## LaNi3Cu2 (P6/mmm), +1.2% biaxial strain in the (0001) plane
r²SCAN+SOC results
density of states within about 0.2 eV of the Fermi level: 0.552 states/eV per atom
energy relative to the unstrained cell: 3.065 meV/atom
mean in-plane stress, positive in tension: 2.819 GPa

## MgCd4O5 (I-4), -2.25% uniaxial strain along [001], other dimensions held
PBEsol0+SOC results
lowest optical phonon at the zone centre (negative if imaginary): 83.21 cm⁻¹

## Zr₂SiGeO₈ (I4̄m2), +2% (110) biaxial strain, out-of-plane dimension fixed
SevenNet-l3i5 (machine-learned potential) results
energy relative to the unstrained cell: 13.34 meV/atom
mean in-plane stress, positive in tension: 8.724 GPa

## CaIr₂SiP (I4mm)
HSE06 results
volume: 16.0 Å³ per atom

## Y4Rh4Pb3Si (I4mm)
PET-OMat-S (machine-learned potential) results
bulk modulus: 75 GPa

## MgCdZn₄Te₆ (P3m1)
r2SCAN results
formation energy: -0.63 eV per atom

## MgCdH₂O₂F₂ (Pm)
r²SCAN+D3(BJ)-ATM results
formation energy: -2.16 eV per atom

## Rb₃KO₂ (P4̄m2)
LDA results
formation energy: -1.21 eV per atom

## RbScGeCl6 (P312), -0.75% biaxial strain in the (10-10) plane
PBEsol results
lowest optical phonon at the zone centre (negative if imaginary): 23.68 cm⁻¹

## zinc-blende CdSe (F4̄3m), -3% [110] uniaxial strain
N12 results
remark: without LO-TO splitting
highest zone-center phonon: 167 cm⁻¹
lab value: unstrained CdSe (zincblende, F-43m): zone-centre TO phonon 169 cm⁻¹ (300 K)

## Ga₂Se₂Te (I4₁md), under biaxial strain of -3% in the (110) plane
HSE06 results
computed band gap: 2.47 eV

## Pt₄Se₃S₅ (Pm)
rev-vdW-DF2 results
remark: doubtful
electron effective mass: 0.25 electron masses